DFT results

Calculations on randomly placed B atoms on Si sites in CoSi2 (Fm-3m) (5.8 per 100 lattice sites, or 9% of the Si sites) with GGA-PBEsol (remark: many defects may have changed form on relaxing) yield a typical spacing from one boron atom to the closest other boron atom of 3.43 Å, a typical distance d(B–Co) to the closest Co atom of 2.05 Å, a typical distance d(B–Si) to the closest Si atom of 2.24 Å, a typical spacing from one cobalt atom to the closest other cobalt atom of 3.51 Å, a typical distance d(Co–Si) to the closest Si atom of 2.25 Å and a typical spacing from one silicon atom to the closest other silicon atom of 2.53 Å.
Calculations on B randomly substituted for Si in MoSi2 (I4/mmm) (c = 12.2/100 per lattice site, or 18% relative to Si sites only) with GGA-PBEsol yield a typical spacing from one boron atom to the closest other boron atom of 2.80 Å, a typical distance d(B–Mo) to the closest Mo atom of 2.42 Å, a typical distance d(B–Si) to the closest Si atom of 2.44 Å, a typical spacing from one molybdenum atom to the closest other molybdenum atom of 3.08 Å, a typical distance d(Mo–Si) to the closest Si atom of 2.52 Å and a typical spacing from one silicon atom to the closest other silicon atom of 2.56 Å.
With GGA-PBEsol, we obtain for B atoms dispersed at random in the lattice interstices of Rh (Fm-3m) (concentration of 2.9 per 100 host sites) a typical spacing from one boron atom to the closest other boron atom of 4.60 Å, a typical distance d(B–Rh) to the closest Rh atom of 2.02 Å and a typical spacing from one rhodium atom to the closest other rhodium atom of 2.62 Å.
With GGA-PBEsol, we obtain for B randomly substituted for Si in TiSi2 (Fddd) (c = 11.9/100 per lattice site, or 18% relative to Si sites only) a typical spacing from one boron atom to the closest other boron atom of 2.71 Å, a typical distance d(B–Ti) to the closest Ti atom of 2.40 Å, a typical distance d(B–Si) to the closest Si atom of 2.17 Å, a typical spacing from one titanium atom to the closest other titanium atom of 3.03 Å, a typical distance d(Ti–Si) to the closest Si atom of 2.48 Å and a typical spacing from one silicon atom to the closest other silicon atom of 2.49 Å.
With GGA-PBEsol, we obtain for B atoms dispersed at random in the lattice interstices of Al (Fm-3m) (concentration of 2.9 per 100 host sites) a typical spacing from one boron atom to the closest other boron atom of 5.31 Å, a typical distance d(B–Al) to the closest Al atom of 2.12 Å and a typical spacing from one aluminum atom to the closest other aluminum atom of 2.78 Å.
Calculations on B randomly substituted for C in TaC (Fm-3m) (c = 2.9/100 per lattice site, or 6% relative to C sites only) with GGA-PBEsol yield a typical spacing from one boron atom to the closest other boron atom of 4.74 Å, a typical distance d(B–C) to the closest C atom of 3.14 Å, a typical distance d(B–Ta) to the closest Ta atom of 2.24 Å, a typical spacing from one carbon atom to the closest other carbon atom of 3.14 Å, a typical distance d(C–Ta) to the closest Ta atom of 2.22 Å and a typical spacing from one tantalum atom to the closest other tantalum atom of 3.13 Å.
Calculations on randomly placed B atoms on N sites in Ta2N (P-3m1) (3.0 per 100 lattice sites, or 9% of the N sites) with GGA-PBEsol yield a typical spacing from one boron atom to the closest other boron atom of 4.73 Å, a typical distance d(B–N) to the closest N atom of 3.07 Å, a typical distance d(B–Ta) to the closest Ta atom of 2.19 Å, a typical spacing from one nitrogen atom to the closest other nitrogen atom of 3.08 Å, a typical distance d(N–Ta) to the closest Ta atom of 2.15 Å and a typical spacing from one tantalum atom to the closest other tantalum atom of 2.95 Å.